First-principles data

## MnPd<sub>3</sub>Al<sub>4</sub> (P4/mmm)
MACE-MPA-0 (machine-learned potential) results
second-order elastic constant C<sub>44</sub>: 82.25 GPa
Poisson's ratio (Voigt–Reuss–Hill average): 0.353
longitudinal sound velocity v<sub>l</sub> (polycrystalline): 5.007 km/s
polycrystalline transverse sound velocity: 2.387 km/s
Debye temperature (elastic): 332.0 K

## MnPd<sub>2</sub>Ga (I4/mmm), (100)-oriented surface, 4.0 Å thick film
r2SCAN meta-GGA results
avg. NN distance r<sub>NN</sub>: 2.572 angstrom
distance between the top and bottom atomic planes of the slab: 2.318 angstrom
shortest interatomic contact: 2.556 angstrom

## hcp tin (P6<sub>3</sub>/mmc)
MS-PBEl results
near-Fermi-level density of states (DOS, window half-width ≈ 0.2 eV): 0.494 states/eV per atom
average Fermi velocity: 12.96 10⁵ m/s

## MgHfBi (P4/nmm), (100)-oriented surface, 10.8 Å thick film
HISS+SOC results
computed band gap: 0.00 eV

## Ti<sub>6</sub>WIr<sub>5</sub> (Cmmm), neutral iridium vacancy (V<sub>Ir</sub>) (site 3 of 3), 36-atom simulation cell, with respect to the elemental phases
PET-OMat-S (machine-learned potential) results
energy of formation: 1.38 eV

## Ga<sub>5</sub>PAs<sub>4</sub> (I-4m2)
DFT (PBEsol) results
E<sub>form</sub>: -0.33 eV atom⁻¹

## TiVO4 (Pnc2)
r2SCAN meta-GGA results
near-Fermi-level density of states (DOS, window half-width ≈ 0.4 eV): 0.249 states/eV per atom
spin polarization near the Fermi level: 99.72 %
largest local magnetic moment (spin contribution): 0.874 μB

## Zr<sub>5</sub>Al<sub>2</sub>Sb (Fmmm), neutral zirconium vacancy (V<sub>Zr</sub>) (14-fold site), 32-atom simulation cell, with respect to the elemental phases
DFT (PBEsol) results
energy of formation: 2.71 eV